YAP (YAlO3), (001) slab, 10.3 Å thick layer
functional: r2SCAN
conduction band minimum below the vacuum level: 2.14 eV

Fr2AgAuCl6 in I4/mmm, (100) surface, 14.5 Å film
functional: HSE06
mean nearest-neighbour distance: 2.603 Å
slab thickness between the outermost nuclei: 14.64 Å
shortest nearest-neighbor distance: 2.288 Å

Mo3VS4Te4 in Imm2, neutral S vacancy (next to 3 Mo), 24-atom cell
functional: HSE06
DOS near EF (about ±0.4 eV): 0.312 states/eV per atom

NdRu2P2 in I4/mmm, tetragonal, (100) slab, 4.0 Å thick layer
functional: SevenNet-0 (machine-learned potential)
remark: not the ground state
E_surf: 1.42 J/m^2

Zr2FeSi2 in C2/m, (010) surface, 5.8 Å film
functional: PBEsol
calculated bandgap: 0.00 eV

CoZnO2 in Pc, monoclinic, neutral Zn-on-Co antisite defect (Zn_Co), vs. pure elements, 32 atoms/cell
functional: HSE06
remark: doubtful: it includes the strain energy of another functional's geometry
energy of formation: 0.03 eV

Hf2PSe2 in R-3m, rhombohedral, freestanding sheet, layer number N = 1
functional: OFR2
remark: doubtful
E_vac − EF: 5.05 eV

TiTa6W in Pm-3, cubic, Hf substituting for Ti (Hf_Ti), 1 in every 4 substituted
functional: rMS-RPBEl
DOS near EF (about ±0.4 eV): 1.000 states/eV per atom

MgZn4S3Te2 in R3m, rhombohedral
functional: PET-OMAD-S (machine-learned potential)
elastic stiffness coefficient c44: 13.07 GPa
νH: 0.338
aggregate compressional wave velocity VP: 4.282 km s⁻¹
shear sound speed (polycrystalline): 2.118 km s⁻¹
Debye temperature derived from elastic moduli: 247.8 K

W3Se2Te4 in P-6m2, hexagonal, P substituting for Te (P_Te) (site 1 of 2), 1 in every 16 substituted
functional: r²SCAN+rVV10
remark: doubtful: the moment doesn't fit the electron count, so bands are partly filled on this k-mesh
calculated gap between the highest occupied and lowest unoccupied levels: 0.000 eV

elpasolite K2NaCrF6, (110) slab, 11.7 Å thick layer
functional: N12
largest atomic spin magnetic moment: 2.752 μB

HfZr5Si3 in Amm2
functional: PBEsol
ΔEf: -0.78 eV atom⁻¹

Co2Pt, (110) film, about 7 Å thick ({100} on the underlying cubic axes)
functional: r2SCAN
DOS near EF (about ±0.2 eV): 0.892 states/eV per atom
spin polarization P close to the Fermi level: -61.42 %
largest atomic spin magnetic moment: 2.160 μB

Ca2AgAuAs2, film with its surfaces parallel to the (11-20) planes, with a thickness of about 9 Å
functional: r2SCAN
conduction band minimum below the vacuum level: 3.53 eV

Cu2SiS3 in Imm2, orthorhombic, (010) slab, 10.8 Å thick layer
functional: HSE06
E_surf: 0.23 J/m^2

A15 Nb3Pt in Pm-3n, Gd substituting for Nb, 1 in 24
functional: PBEsol
lattice parameter a: 5.155 Å
⟨dNN⟩ (dopant site, 14-fold coordination): 3.050 Å
volume change per atom: 1.349 %